DFT results

- Bi4V2O11 (space group P1): DFT-r2SCAN average atomic basin volume of bismuth from Bader analysis 21.0 Å3, average atomic basin volume of vanadium from Bader analysis 7.7 Å3, average atomic basin volume of oxygen from Bader analysis 16.9 Å3
- WNi6Pt2 (space group P-1): DFT-r2SCAN average atomic basin volume of tungsten from Bader analysis 13.0 Å3, average atomic basin volume of nickel from Bader analysis 10.6 Å3, average atomic basin volume of platinum from Bader analysis 16.4 Å3
- tetragonal YScInGa (space group P4mm): DFT-r2SCAN average atomic basin volume of yttrium from Bader analysis 17.8 Å3, average atomic basin volume of scandium from Bader analysis 13.0 Å3, average atomic basin volume of indium from Bader analysis 31.4 Å3, average atomic basin volume of gallium from Bader analysis 27.7 Å3
- hexagonal Laves phase YRu$_{2}$: DFT-r2SCAN average atomic basin volume of yttrium from Bader analysis 14.2 Å3, average atomic basin volume of ruthenium from Bader analysis 19.3 Å3
- hexagonal Rb$_{5}$CuP$_{2}$ (space group P6$_{3}$/mmc): r2SCAN+rVV10 average atomic basin volume of rubidium from Bader analysis 31.4 Å3, average atomic basin volume of copper from Bader analysis 24.7 Å3, average atomic basin volume of phosphorus from Bader analysis 46.2 Å3
- Sn3Sb (space group P4/mmm): r2SCAN+rVV10 average atomic basin volume of tin from Bader analysis 27.3 Å3, average atomic basin volume of antimony from Bader analysis 31.2 Å3
- Yb5Ni4Ge10 (space group P4/mbm): DFT-r2SCAN average atomic basin volume of ytterbium from Bader analysis 15.4 Å3, average atomic basin volume of nickel from Bader analysis 14.3 Å3, average atomic basin volume of germanium from Bader analysis 20.2 Å3
- monoclinic Pd$_{8}$Al$_{2}$Sb (space group C2/m): DFT-r2SCAN average atomic basin volume of palladium from Bader analysis 17.4 Å3, average atomic basin volume of aluminum from Bader analysis 5.9 Å3, average atomic basin volume of antimony from Bader analysis 17.5 Å3
- monoclinic Na$_{2}$LiCe$_{3}$S$_{6}$ (space group C2/m): DFT-r2SCAN average atomic basin volume of sodium from Bader analysis 9.4 Å3, average atomic basin volume of lithium from Bader analysis 4.5 Å3, average atomic basin volume of cerium from Bader analysis 20.3 Å3, average atomic basin volume of sulfur from Bader analysis 34.4 Å3
- monoclinic Cs$_{3}$AcF$_{7}$ (space group Cm): DFT-r2SCAN average atomic basin volume of cesium from Bader analysis 36.7 Å3, average atomic basin volume of actinium from Bader analysis 22.5 Å3, average atomic basin volume of fluorine from Bader analysis 18.3 Å3
- cubic Cs$_{3}$Cd$_{4}$F$_{12}$ (space group Im-3m): DFT-r2SCAN average atomic basin volume of cesium from Bader analysis 30.4 Å3, average atomic basin volume of cadmium from Bader analysis 13.8 Å3, average atomic basin volume of fluorine from Bader analysis 15.0 Å3
- tetragonal LiCeBi$_{2}$ (space group P4/nmm): r2SCAN+rVV10 average atomic basin volume of lithium from Bader analysis 3.8 Å3, average atomic basin volume of cerium from Bader analysis 24.0 Å3, average atomic basin volume of bismuth from Bader analysis 40.9 Å3